## gas-phase dissociation AlH2(OtBu) → AlH2 + OtBu
PBE0-D3(BJ)//ωB97X-D3(BJ) results
remark: not checked against measurements
bond cleavage energy at 0 K: 4.74 eV

## the gas-phase dissociation SnClBr2 → SnBr2 + Cl
ωB97M-V//ωB97X-D3(BJ) results
remark: not checked against measurements
bond cleavage energy at 0 K: 1.96 eV

## gas-phase dissociation Si(nPr)(OMe)2 → Si(OMe)2 + nPr
CCSD(T)//ωB97X-D3(BJ) results
remark: not checked against measurements
bond cleavage energy at 0 K: 1.54 eV

## the gas-phase dissociation Ta(NtBu)(NMe2)2 → Ta(NMe2)2 + NtBu
ωB97M-V//ωB97X-D3(BJ) results
remark: not checked against measurements
bond cleavage energy at 0 K: 5.82 eV

## the gas-phase dissociation ZrCl3(OSiH3) → ZrCl3 + SiH3O
CCSD(T)//ωB97X-D3(BJ) results
remark: not checked against measurements
bond cleavage energy at 0 K: 5.82 eV

## gas-phase dissociation MgCl(OMe) → Mg(OMe) + Cl
PBE0-D3(BJ)//ωB97X-D3(BJ) results
remark: not checked against measurements
bond cleavage energy at 0 K: 4.65 eV

## gas-phase dissociation SnH3Et → SnH2Et + H
r2SCAN-D4//ωB97X-D3(BJ) results
remark: not checked against measurements
bond cleavage energy at 0 K: 3.10 eV

## the gas-phase dissociation BiF3 → BiF2 + F
ωB97M-V//ωB97X-D3(BJ) results
remark: not checked against measurements
bond cleavage energy at 0 K: 4.37 eV

## gas-phase dissociation GaMe(OiPr) → Ga(OiPr) + CH3
ωB97M-V//ωB97X-D3(BJ) results
remark: not checked against measurements
bond cleavage energy at 0 K: 0.84 eV

## the gas-phase dissociation AlCl3(NH3) → AlCl2(NH3) + Cl
CCSD(T)//ωB97X-D3(BJ) results
remark: not checked against measurements
bond cleavage energy at 0 K: 5.36 eV

## the gas-phase dissociation CrO2I2 → CrO2I + I
ωB97M-V//ωB97X-D3(BJ) results
remark: not checked against measurements; unsure, as CCSD(T) disagrees; the double hybrid and the other functionals disagree
bond cleavage energy at 0 K: 1.47 eV

## the gas-phase dissociation SiH(NsBu2) → SiH + NsBu2
PBE0-D3(BJ)//ωB97X-D3(BJ) results
remark: not checked against measurements
bond cleavage energy at 0 K: 3.86 eV

## reaction HC3N(g) → NCCC(g) + H(g), parent molecule: cyanoacetylene
r2SCAN-D4//ωB97X-D3(BJ) results
remark: not checked against measurements
bond cleavage energy at 0 K: 5.65 eV

## reaction HfH2F(g) → HfHF(g) + H(g)
CCSD(T)//ωB97X-D3(BJ) results
remark: not checked against measurements; a structure keeps a stray imaginary mode
bond cleavage energy at 0 K: 3.12 eV

## the gas-phase dissociation SiF3Br → SiF2Br + F
r2SCAN-D4//ωB97X-D3(BJ) results
remark: not checked against measurements
bond cleavage energy at 0 K: 6.65 eV

## the gas-phase dissociation EtCHO → CH2CHO + CH3, parent molecule: propanal
CCSD(T)//ωB97X-D3(BJ) results
remark: not checked against measurements
bond cleavage energy at 0 K: 3.54 eV

## reaction GaH(AsH3)(g) → Ga(AsH3)(g) + H(g)
r2SCAN-D4//ωB97X-D3(BJ) results
remark: not checked against measurements
bond cleavage energy at 0 K: 2.71 eV

## the gas-phase dissociation TiO(OH)2 → Ti(OH)2 + O
B2GP-PLYP-D3(BJ)//ωB97X-D3(BJ) results
remark: not checked against measurements
bond cleavage energy at 0 K: 7.00 eV

## bond breaking in a free NbI molecule to give neutral Nb and I atoms
PBE0-D3(BJ)//ωB97X-D3(BJ) results
remark: not checked against measurements; includes a large, rough spin-orbit shift
bond cleavage energy at 0 K: 3.17 eV

## gas-phase dissociation TaF5(NMe3) → TaF4(NMe3) + F
ωB97M-V//ωB97X-D3(BJ) results
remark: not checked against measurements
bond cleavage energy at 0 K: 6.22 eV

## gas-phase dissociation MoO2Cl2(NHMe2) → MoO2Cl2 + HNMe2
r2SCAN-D4//ωB97X-D3(BJ) results
remark: not checked against measurements
bond cleavage energy at 0 K: 0.91 eV

## the gas-phase dissociation ZnCl(NC4H8) → Zn(NC4H8) + Cl, ligand: pyrrolidino
ωB97M-V//ωB97X-D3(BJ) results
remark: not checked against measurements
bond cleavage energy at 0 K: 4.62 eV

## bond breaking in a free RhF molecule to give neutral Rh and F atoms
B2GP-PLYP-D3(BJ)//ωB97X-D3(BJ) results
remark: not checked against measurements; a ground state's spin is unsure; an atom's spin-orbit lowering may be too small
bond cleavage energy at 0 K: 3.91 eV

## reaction YOBr(g) → YO(g) + Br(g)
B2GP-PLYP-D3(BJ)//ωB97X-D3(BJ) results
remark: not checked against measurements
bond cleavage energy at 0 K: 4.12 eV

## Li + OH dissociation channel of the isolated Li(OH) molecule
B2GP-PLYP-D3(BJ)//ωB97X-D3(BJ) results
remark: not checked against measurements
bond cleavage energy at 0 K: 4.32 eV

## gas-phase dissociation ZnEt(OSiMe3) → ZnEt + OSiMe3
r2SCAN-D4//ωB97X-D3(BJ) results
remark: not checked against measurements
bond cleavage energy at 0 K: 4.36 eV

## reaction SiClI(g) → SiCl(g) + I(g)
B2GP-PLYP-D3(BJ)//ωB97X-D3(BJ) results
remark: not checked against measurements
bond cleavage energy at 0 K: 2.93 eV

## gas-phase dissociation B(allyl)Me2 → BMe2 + allyl
PBE0-D3(BJ)//ωB97X-D3(BJ) results
remark: not checked against measurements
bond cleavage energy at 0 K: 3.55 eV

## gas-phase dissociation HfF2(NMe2)2 → HfF2(NMe2) + NMe2
B2GP-PLYP-D3(BJ)//ωB97X-D3(BJ) results
remark: not checked against measurements
bond cleavage energy at 0 K: 4.10 eV

## the gas-phase dissociation AlCl2(NiPr2) → AlCl2 + NiPr2
r2SCAN-D4//ωB97X-D3(BJ) results
remark: not checked against measurements
bond cleavage energy at 0 K: 3.61 eV

## the gas-phase dissociation Mo(NtBu)(NH2)2 → Mo(NtBu)(NH2) + NH2
PBE0-D3(BJ)//ωB97X-D3(BJ) results
remark: not checked against measurements; a ground state's spin is unsure
bond cleavage energy at 0 K: 3.21 eV

## the gas-phase dissociation InFCl → InCl + F
r2SCAN-D4//ωB97X-D3(BJ) results
remark: not checked against measurements
bond cleavage energy at 0 K: 2.89 eV